Calculated properties

DFT-r2SCAN predicts that orthorhombic MgZrGe in Pnma, no. 62 has a perceptual lightness L* of 74, an a* of 2, a b* (CIELAB color) of -1 and a chroma C* of 2.
r2SCAN+U shifted to the HSE06 gap predicts that nickelaustinite (CaNi(AsO$_4$)(OH)) has a photon energy hν at the 1 per micron onset of direct absorption of 5.00 eV, a theoretical onset energy in excess of the band gap E$_g$ of 0.73 eV, a photon energy hν at the 10 per micron onset of direct absorption of 6.05 eV, a direct absorption coefficient at 589 nm of 0.00 per μm and an ideal solar conversion efficiency of a 0.5 micron thick PV cell without phonon-assisted absorption of 0.0 %.
DFT-r2SCAN gives rhombohedral Mg$_4$Ni$_5$Bi$_4$ in R3m, no. 160 a distance between the nearest magnesium and nickel atoms of 2.60 Å and a distance between the nearest nickel and bismuth atoms of 2.64 Å.
DFT-r2SCAN gives orthorhombic Ti$_5$CrCo$_6$ in Cmmm, no. 65 an electric field gradient V$_{zz}$ at Cr of 0.60 ×10²¹ V/m², an EFG asymmetry (Cr) of 0.98, a modulus of the chromium nuclear quadrupole coupling e²Qq/h of 2.18 MHz and a highest ν$_{NQR}$(Cr) of 1.25 MHz.
DFT-r2SCAN gives hexagonal Sc$_3$Ru$_3$Ge$_2$As in P-62m, no. 189 a mean Bader effective charge Q$_B$ of Sc of 1.58 e, a mean Bader effective charge Q$_B$ of Ru of -0.69 e, a mean Bader effective charge Q$_B$ of Ge of -1.12 e and a mean Bader effective charge Q$_B$ of As of -0.44 e.
r2SCAN+rVV10 predicts that trigonal Ba$_2$ZnCoO$_2$Te$_2$ in P3m1, no. 156 has a m$_e$* (DOS) of 5.0 m₀, an effective density of states at the conduction band edge at 300 K of 2.8e+20 cm^-3, an energy offset of the next same-spin conduction band of 0.32 eV, a hole effective mass of 3.0 m₀, a density of states effective mass of holes of 3.9 m₀ and a hole effective density of states (Nv) at 300 K of 1.9e+20 cm^-3.
r2SCAN+U predicts that tetragonal Sr$_2$TaMoO$_6$ in I4/m, no. 87 has an electric field gradient V$_{zz}$ at Sr of -5.58 ×10²¹ V/m², an EFG asymmetry (Sr) of 0.00, a modulus of the strontium nuclear quadrupole coupling e²Qq/h of 41.2 MHz, a highest ν$_{NQR}$(Sr) of 6.86 MHz, an electric field gradient V$_{zz}$ at Ta of 1.50 ×10²¹ V/m² and an EFG asymmetry (Ta) of 0.00.
DFT-r2SCAN predicts that cubic Sc$_6$Zn$_2$CN in Fm-3m, no. 225 has a reflectivity for light of wavelength 450 nm of 53 %, a reflectivity for light of wavelength 550 nm of 50 %, a reflectivity for light of wavelength 633 nm of 47 % and a reflectivity for light of wavelength 650 nm of 45 %.
DFT-r2SCAN predicts that tetragonal La$_2$Pd$_4$CuSn$_3$ in P-4m2, no. 115 has a mass density of 8.56 g/cm³.
DFT-r2SCAN predicts that Yb2MgSi2 in P4/mbm has a mean Bader effective charge Q$_B$ of Yb of 1.32 e, a mean Bader effective charge Q$_B$ of Mg of 1.05 e and a mean Bader effective charge Q$_B$ of Si of -1.84 e.
r2SCAN+rVV10 predicts that monoclinic Rb$_4$H$_2$IBr in P2/m, no. 10 has a number of 4p electrons per rubidium atom in filled states of 6.0, a rubidium 4p band centre (filled states only, valence band top at zero) of -10.40 eV, a number of 1s electrons per hydrogen atom in filled states of 1.6, a hydrogen 1s band centre (filled states only, valence band top at zero) of -0.22 eV, a number of 5p electrons per iodine atom in filled states of 5.7 and an iodine 5p band centre (filled states only, valence band top at zero) of -1.50 eV.
r2SCAN+rVV10 predicts that monoclinic C$_6$H$_2$BrF$_3$ in Pc, no. 7 has an avg. Bader vol. (C) of 9.4 Å^3, an avg. Bader vol. (H) of 5.7 Å^3, an avg. Bader vol. (Br) of 33.3 Å^3 and an avg. Bader vol. (F) of 15.6 Å^3.
DFT-r2SCAN gives tetragonal NaLaNb$_2$O$_7$ in I-4m2, no. 119 a mean Bader effective charge Q$_B$ of Na of 0.90 e, a mean Bader effective charge Q$_B$ of La of 2.20 e, a mean Bader effective charge Q$_B$ of Nb of 2.85 e and a mean Bader effective charge Q$_B$ of O of -1.26 e.
DFT-r2SCAN gives monoclinic BaAgMgF$_7$ in P2$_1$/c, no. 14 a maximum spin moment within an atomic sphere of 0.95 μB and a total energy of the lowest non-AM ordering minus that of the lowest AM ordering of -4.3 meV per magnetic atom.
r2SCAN with spin–orbit coupling gives GaAlS2 in C2/c an energy separation of the spin-split valence bands of 0.00 meV, a valence-band spin-splitting coefficient α of 0.00 eV Å, a spin splitting of the conduction band of 0.00 meV and a conduction-band spin-splitting constant α of 0.00 eV Å.
DFT-r2SCAN predicts that rhombohedral Zr$_6$CBi in R-3, no. 148 (remark: metallic, and in good metals electrons carry most of the heat) has a K/G of 1.93, a longitudinal speed of sound of 4.97 km/s, a transverse sound velocity of 2.75 km/s, a v$_m$ of 3.07 km/s, a Debye temp. of 329 K and a lower limit of lattice thermal conductivity of 0.76 W/(m K).